Calculated properties

| crystal | space group | case | method | calculated electronic band gap [eV] |
|---|---|---|---|---|
| CsRbPdSe2 | C2/m | ordered, space group C2/m, 43% unlike pairs | r2SCANh | 1.79 |
| LaSH | P-6m2 | at 12 GPa | evGW0@r2SCAN | 3.49 |
| Cu3ScAl2Se6 | C2 | - | HSE06+D3 | 2.48 |
| Sc2PdSb3 | P-4m2 | - | HSE06 hybrid DFT | 0.00 |